We ran HSE06-D3(BJ)//r²SCAN+rVV10 on the reaction O-H* + Ta(NtBu)(NMe2)3 → O-Ta(NHtBu)(NMe2)3* (Ta(NtBu)(NMe2)3 = (tert-butylimido)tris(dimethylamido)tantalum) at a full inhibitor layer of (dimethylamino)trimethylsilane (bound by SiMe3(NMe2) + H* → SiC3H9* + C2H7N; 2.8 per nm²) on amorphous SiO2 with 4.1 OH per nm² (1.45 nm² cell) (remark: not checked against measurements; one patch of a glass that a learned potential made; the slab has a lower form) and found that its E_TS relative to the separated reactants is 1.84 eV, its activation energy from the adsorbed state is 2.60 eV and its reaction energy from the separated reactants to the adsorbed products is 1.22 eV.
We ran transition-state theory on rev-vdW-DF2//r²SCAN+rVV10 on the reaction Mo(PhEt)2 → C16H19Mo* + H* (by C-H scission; Mo(PhEt)2 = bis(ethylbenzene)molybdenum) on Cu (111), bare (10 Pa gas pressure, 1.48 nm² cell) (remark: this method missed its lab check on sticking probabilities; a structure isn't fully relaxed; assumes that the H is carried off; crowded by its periodic images; the adsorbed molecule is an ion; the path was followed in a higher electronic state; the saddle may be that of another motion; with estimated vibrations) and found that its log10 of net reaction events per site per second at 150 °C, disregarding competing reactions is -5.6, its log10 of net reaction events per site per second at 250 °C, disregarding competing reactions is -3.5, its log10 of net reaction events per site per second at 350 °C, disregarding competing reactions is -3.0 and its log10 of net reaction events per site per second at 450 °C, disregarding competing reactions is -2.6.
We ran transition-state theory on rev-vdW-DF2//r²SCAN+rVV10 on the reaction C6H9* + H2O → BuCCH + OH* at a full inhibitor layer of 1-hexyne (bound by BuCCH + OH* → C6H9* + H2O; 5.0 per nm²) on amorphous HfO2 with 6.7 OH per nm² (1.19 nm² cell, gas at 10 Pa) (remark: r2SCAN+rVV10 missed its lab check on layers' densities and losses; one patch of a glass that a learned potential made; other bonds change too; the reference surface relaxed to a lower form) and found that its activation energy for reaction out of the adsorbed state from the Arrhenius equation at 250 °C is 0.51 eV, its log10 of the forward rate constant from the adsorbed state (s⁻¹) at 250 °C is 8.4, its log10(k_rev/s⁻¹) at 250 °C is 4.6 and its lg of the reactive collision probability at the surface at 250 °C is -1.5.
We ran transition-state theory on r²SCAN+rVV10 on the reaction SiC2H5Cl2* → SiCH3Cl* + CH2* + Cl* at a full inhibitor layer of dichlorodimethylsilane (bound by SiMe2Cl2 → SiC2H5Cl2* + ½ H2; 2.5 per nm²) on Ru (0001), bare (supercell area of 1.57 nm²) (remark: this method missed its lab check on layers' densities and losses; faster ways of decomposing weren't searched; for a layer that isn't crowded; no saddle was found; other bonds change too; some of the layer's molecules broke further as it was packed; the product can fall back, so it assumes a further step that takes 1 s; the products may lie far above their lowest places; with estimated vibrations) and found that its log10 of net reaction events per site per second at 150 °C, disregarding competing reactions is 12.9, its log10 of net reaction events per site per second at 250 °C, disregarding competing reactions is 12.6, its log10 of net reaction events per site per second at 350 °C, disregarding competing reactions is 10.8 and its log10 of net reaction events per site per second at 450 °C, disregarding competing reactions is 9.3.
When the reaction Si2Cl6 → Si(SiCl3)Cl2* + Cl* at a full inhibitor layer of aniline (bound by aniline → C6H6N* + ½ H2; 4.5 per nm²), less one molecule per cell, on bare TiN(100) (1.78 nm² cell, gas at 10 Pa) is calculated with transition-state theory on optB88-vdW//r²SCAN+rVV10 (remark: not checked against measurements; from a constrained structure, not a true saddle; the product can fall back, so it assumes a further step that takes 1 s; the top may be a constrained point on the way into the layer; with estimated vibrations), the log10 of net reaction events per site per second at 250 °C, disregarding competing reactions is -1.1, the log10 of net reaction events per site per second at 400 °C, disregarding competing reactions is -2.2 and the log10 of net reaction events per site per second at 550 °C, disregarding competing reactions is -4.2.
We ran r²SCAN+rVV10 on the reaction Mo(cht)(CO)3 → Mo(cht)(CO)2* + CO* (Mo(cht)(CO)3 = tricarbonyl(cycloheptatriene)molybdenum) at a full inhibitor layer of aniline (bound by aniline → C6H6N* + ½ H2; 2.7 per nm²) on bare W(110) (1.48 nm² cell) (remark: not checked against measurements) and found that its reaction energy from the separated reactants to the adsorbed products is -1.67 eV.
When MoOCl4 adsorbed on Si0.5Ge0.5(100) with OH on each dimer's Si and H on its Ge, on alternate sides of the row (supercell area of 1.22 nm²) is calculated with transition-state theory on r²SCAN+rVV10 (remark: not checked against measurements; an electron probably moves on adsorption; one random arrangement of the alloy), the Arrhenius activation energy of molecular desorption at 250 °C is 1.69 eV, the base-10 logarithm of the Arrhenius A factor for non-dissociative desorption in s⁻¹ at 250 °C is 16.6, the lg(k_des/s⁻¹), molecular desorption, T = 150 °C is -3.5, the lg(k_des/s⁻¹), molecular desorption, T = 250 °C is 0.3, the lg(k_des/s⁻¹), molecular desorption, T = 350 °C is 2.9 and the lg(k_des/s⁻¹), molecular desorption, T = 450 °C is 4.8.
When the reaction MoO2Cl2 → MoO2Cl* + Cl* at a full inhibitor layer of pyridine (bound by pyridine → C5H4N* + ½ H2; 4.2 per nm²) on Pt (111), bare (10 Pa gas pressure, 1.67 nm² cell) is calculated with transition-state theory on optB88-vdW//r²SCAN+rVV10 (remark: not checked against measurements; from a constrained structure, not a true saddle; the adsorbed precursor is ionized, so this holds only at about one per cell; the inhibitors move aside, over an unknown barrier; the product can fall back, so it assumes a further step that takes 1 s; the top may be a constrained point on the way into the layer; with estimated vibrations), the log10 of net reaction events per site per second at 250 °C, disregarding competing reactions is -8.7, the log10 of net reaction events per site per second at 400 °C, disregarding competing reactions is -9.7 and the log10 of net reaction events per site per second at 550 °C, disregarding competing reactions is -10.3.
When the reaction O-[C3H9Si]* + MoO2(acac)2 → O-MoO(acac)2(O[C3H9Si])* (MoO2(acac)2 = bis(acetylacetonato)dioxomolybdenum) at a full inhibitor layer of (dimethylamino)trimethylsilane (bound by SiMe3(NMe2) + H* → SiC3H9* + C2H7N; 2.7 per nm²), less one molecule per cell, on a-Al2O3 (7.2 OH/nm²) (supercell area of 1.11 nm²) is calculated with r²SCAN+rVV10 (remark: not checked against measurements; one patch of a glass that a learned potential made; the slab has a lower form), the reaction energy from the separated reactants to the adsorbed products is -1.12 eV.
We ran transition-state theory on optB88-vdW//r²SCAN+rVV10 on the reaction [C6H5N]H* + Ru(EtCp)2 → [C6H5N]Ru(EtCp)* + EtCpH (Ru(EtCp)2 = bis(ethylcyclopentadienyl)ruthenium) at a full inhibitor layer of aniline (bound by aniline → C6H6N* + H*; 2.7 per nm²) on clean (010) surface of orthorhombic NiSi (Pnma, b < a and b < c) (10 Pa gas pressure, 1.13 nm² cell) (remark: not checked against measurements; from a constrained structure, not a true saddle; other bonds change too; the slab has a lower form; with estimated vibrations) and found that its log10 of the forward rate constant from the adsorbed state (s⁻¹) at 250 °C is -20.3.
We ran transition-state theory on HSE06-D3(BJ)//r²SCAN+rVV10 on HfCl4 adsorbed on β-Si3N4(0001) terminated with 6.0 Cl/nm² and 6.0 NH/nm² (supercell area of 1.50 nm²) (remark: not checked against measurements) and found that its lg(k_des/s⁻¹), molecular desorption, T = 150 °C is 11.9 and its lg(k_des/s⁻¹), molecular desorption, T = 250 °C is 12.7.
When the reaction CoCp2 → C10H9Co* + H* (by C-H scission; CoCp2 = bis(cyclopentadienyl)cobalt) at a full inhibitor layer of acetic acid (bound by AcOH → C2H3O2* + ½ H2; 6.8 per nm²), less one molecule per cell, on bare Co(0001) (1.47 nm² cell, gas at 10 Pa) is calculated with transition-state theory on rev-vdW-DF2//r²SCAN+rVV10 (remark: not checked against measurements; the inhibitors move aside, over an unknown barrier; with estimated vibrations), the log10(k_rev/s⁻¹) at 250 °C is 8.8 and the lg of the reactive collision probability at the surface at 250 °C is -9.2.
We ran transition-state theory on rev-vdW-DF2//r²SCAN+rVV10 on the reaction AlCl3 → AlCl* + Cl* + Cl* at a full inhibitor layer of (dimethylamino)trimethylsilane (bound by SiMe3(NMe2) → SiC5H14N* + ½ H2; 2.0 per nm²) on bare Mo(110) (1.54 nm² cell, gas at 10 Pa) (remark: not checked against measurements; a higher saddle may lie on the way; the inhibitors move aside, over an unknown barrier; with estimated vibrations) and found that its log10 of net reaction events per site per second at 150 °C, disregarding competing reactions is 4.3, its log10 of net reaction events per site per second at 250 °C, disregarding competing reactions is 4.2 and its log10 of net reaction events per site per second at 350 °C, disregarding competing reactions is 3.9.